Simulation summary

We ran DD-PBE0 on HSE06 geometries on an Ag-for-Mg substitution (Ag_Mg) in periclase (magnesium monoxide) (charge +1, spin 1, about Oh symmetry, nucleus: Mg with 6 O at 2.06 to 2.11 Å, 4.25 Å from the atom with the most spin, mean of 6 alike) (remark: the isotropic part lacks core polarization) and found that its ²⁵Mg isotropic hyperfine coupling constant is -0.79 MHz and its b(²⁵Mg) = (A∥ − a)/2 is -0.27 MHz.